Calculated properties

Crystal & Space group & Theory & D(EF) [per eV per atom] \\
\hline
Ca2NiRuSn4 & Amm2 & r²SCAN & 0.37 \\
ZnZr4 & I4/m, no. 87 & r²SCAN & 0.92 \\